With PBEsol, we obtain for Sn2Ge3SeTe4 (R3m) a GH of 28.98 GPa, a Hill-averaged Young's modulus of 71.07 GPa, a C11 of 96.70 GPa, a C12 of 19.71 GPa and a C13 of 28.20 GPa.

Calculations on Hf2MnRh (P4/mmm) with PET-OMat-S (machine-learned potential) yield a GH of 75.18 GPa, a Hill-averaged Young's modulus of 196.9 GPa, a C11 of 288.4 GPa, a C12 of 114.7 GPa, a C13 of 108.7 GPa and a C33 of 312.3 GPa.

With PET-OMAD-S (machine-learned potential), we obtain for Sc4CS3 (Cmmm) a GH of 74.04 GPa, a Hill-averaged Young's modulus of 180.6 GPa, a Poisson's ratio (Voigt–Reuss–Hill average) of 0.220, a polycrystalline longitudinal sound velocity of 7.414 km/s, an aggregate shear-wave velocity VS of 4.445 km/s and a ΘD (elastic) of 581.6 K.

Calculations on MgAl2SnO6 (R3) with r²SCAN yield a GH of 120.1 GPa, a Hill-averaged Young's modulus of 301.6 GPa, a C11 of 402.8 GPa, a C12 of 151.2 GPa, a C13 of 102.1 GPa and a C33 of 343.9 GPa.

With PBEsol, we obtain for CaZrNbVO8 (I-4m2) a GH of 46.63 GPa, a Hill-averaged Young's modulus of 126.2 GPa, a C11 of 242.2 GPa, a C12 of 75.81 GPa, a C13 of 93.36 GPa and a C33 of 294.4 GPa.

Calculations on Hf2MnIn (P4/mmm) with PET-OMat-S (machine-learned potential) yield a GH of 38.89 GPa, a Hill-averaged Young's modulus of 104.3 GPa, a C11 of 215.4 GPa, a C12 of 51.99 GPa, a C13 of 94.64 GPa and a C33 of 110.5 GPa.

Calculations on LaScNi4 (P6/mmm) with PET-OMat-S (machine-learned potential) yield a GH of 23.23 GPa, a Hill-averaged Young's modulus of 64.53 GPa, a C11 of 151.4 GPa, a C12 of 103.4 GPa, a C13 of 76.72 GPa and a C33 of 98.39 GPa.

With MACE-MPA-0 (machine-learned potential), we obtain for BaSr2Fe2Si4O14 (C2) a GH of 52.14 GPa, a Hill-averaged Young's modulus of 133.5 GPa, a highest Gamma-point phonon wavenumber of the calculated cell of 972.2 cm-1, a Poisson's ratio (Voigt–Reuss–Hill average) of 0.280, a polycrystalline longitudinal sound velocity of 6.404 km/s and an aggregate shear-wave velocity VS of 3.541 km/s.

Calculations on Ru4Ag2Cu5Ni (Cm) with PET-OMat-S (machine-learned potential) yield a GH of 30.05 GPa, a Hill-averaged Young's modulus of 85.09 GPa, a highest Gamma-point phonon wavenumber of the calculated cell of 298.2 cm-1, a ΔH_mix relative to Ru2AgCu3 (Amm2) and Ru2AgNi3 (Amm2) of 4.652 meV per atom, a Poisson's ratio (Voigt–Reuss–Hill average) of 0.416 and a polycrystalline longitudinal sound velocity of 4.545 km/s.

Calculations on FrSnBr3 (Pm-3m) with PET-MAD-S 1.6+D3(BJ) (machine-learned potential) yield a GH of 9.08 GPa, a Hill-averaged Young's modulus of 24.16 GPa, a C11 of 57.02 GPa, a C12 of 6.96 GPa, a C44 of 3.86 GPa and a Poisson's ratio (Voigt–Reuss–Hill average) of 0.330.

With MACE-MPA-0 (machine-learned potential), we obtain for Sc3Ru2Co (P4/mmm) a GH of 60.84 GPa, a Hill-averaged Young's modulus of 158.9 GPa, a C11 of 258.1 GPa, a C12 of 74.89 GPa, a C13 of 75.63 GPa and a C33 of 257.4 GPa.

With PET-MAD-S 1.6 (machine-learned potential), we obtain for Ba3Al2GeSi (Imm2) a GH of 23.38 GPa, a Hill-averaged Young's modulus of 57.99 GPa, a Poisson's ratio (Voigt–Reuss–Hill average) of 0.240, a polycrystalline longitudinal sound velocity of 4.016 km/s, an aggregate shear-wave velocity VS of 2.348 km/s and a ΘD (elastic) of 244.9 K.